{"formula": "K4Br3Cl", "sg": "Pm-3m, no. 221", "xc": "PBEsol+D3", "E_f [eV/atom]": -2.0}
{"formula": "ScPb2TaO6", "sg": "Amm2, no. 38", "case": "ε_[001] = -0.5%, uniaxial", "xc": "MACE-MPA-0 (machine-learned potential)", "cell volume per atom [Å³ per atom]": 14}
{"formula": "Sn7Si", "sg": "P3m1, no. 156", "case": "+1.5% isotropic strain within the (0001) plane", "xc": "PBE0", "remark": "doubtful", "calculated electronic band gap [eV]": 0.3}
{"formula": "Pt7Si4", "sg": "Imm2, no. 44", "case": "+1% isotropic strain within the (100) plane", "xc": "DFT-PBEsol", "cell volume per atom [Å³ per atom]": 15}
{"formula": "PbZnO2", "sg": "R-3m, no. 166", "xc": "rev-vdW-DF2", "theoretical density [g/cc]": 7.848, "average nearest-neighbor distance ⟨dNN⟩ [Å]": 2.160, "cell length a [Å]": 3.579, "c-axis length [Å]": 34.86, "mean bond length between the Pb site and its 4 nearest neighbours [Å]": 2.319}
{"formula": "TiBiSc2O6", "sg": "R3, no. 146", "xc": "DFT-PBEsol", "theoretical density [g/cc]": 5.992, "average nearest-neighbor distance ⟨dNN⟩ [Å]": 2.039, "cell length a [Å]": 5.450, "mean bond length between the Sc site and its 6 nearest neighbours [Å]": 2.128}
{"formula": "SnVS4", "case": "2D slab", "xc": "DFT (LDA)", "E_vac − EF [eV]": 6.1}
{"formula": "marcasite-type RuSb2", "case": "+2.4% isotropic strain within the (001) plane", "xc": "vdW-DF-C09", "remark": "without LO-TO splitting", "highest phonon wavenumber at q = 0 (without LO–TO splitting) [cm⁻¹]": 226}
{"formula": "Au2PdAg", "sg": "F-43m, no. 216", "xc": "EAM (force field)", "lowest ω_opt(Γ) (< 0 if imaginary) [cm⁻¹]": 97.99}
{"formula": "Cs2Sn2Cl3Br3", "sg": "P-4m2, no. 115", "case": "ε_[100] = +2.4%, uniaxial", "xc": "DFT (LDA)", "cell volume per atom [Å³ per atom]": 35}
{"formula": "Zr3GeO8", "sg": "P-4m2, no. 115", "xc": "SevenNet-0+D3(BJ) (machine-learned potential)", "E_f [eV/atom]": -2.9}
{"formula": "BiVO4", "sg": "Cmmm, no. 65", "xc": "DFT-PBE", "lowest ω_opt(Γ) (< 0 if imaginary) [cm⁻¹]": -423.7}
{"formula": "Mg2ZnO3", "sg": "C2/m, no. 12", "case": "-1% isotropic strain within the (001) plane", "xc": "DFT-PBEsol", "ε(0)": 13}
{"formula": "HfSi2", "sg": "Immm, no. 71", "xc": "DFT-PBEsol", "theoretical density [g/cc]": 8.291, "average nearest-neighbor distance ⟨dNN⟩ [Å]": 2.674, "cell length a [Å]": 3.106, "cell parameter along the b axis [Å]": 3.395, "c-axis length [Å]": 8.913, "closest interatomic contact involving hafnium [Å]": 2.812, "observed": "HfSi2 (C49, Cmcm): density = 8030 kg/m³, or 8.03 g/cm³"}
{"formula": "WFe2B4", "sg": "Immm, no. 71", "xc": "DFT-PBE", "magnetic moment per atom [μB/atom]": 0.2}
{"formula": "Cu2ScAlO4", "sg": "P-3m1, no. 164", "xc": "PBE+U", "cell volume per atom [Å³ per atom]": 12}